Cd2Sb2O7 (No. 12) / PET-MAD-S 1.6 (machine-learned potential) / shear modulus (Hill average): 28.62 GPa / Young's modulus (Hill average): 77.77 GPa / Poisson's ratio (Hill average): 0.358 / longitudinal speed of sound in a polycrystal: 4.808 km/s / transverse speed of sound in a polycrystal: 2.258 km/s / elastic Debye temperature: 302.8 K
Ga3P2As (No. 156) / LDA / volume: 20.4 Å³ per atom